* the gas-phase reaction InH2(OH) → InH + H2O: ωB97M(2)//PBE0-D3(BJ) (remark: not checked against measurements) enthalpy of activation at 298 K (one step) 193.9 kJ mol⁻¹